ZnHg3S2Se2 (C2, no. 5) | PBEsol | bulk modulus 59 GPa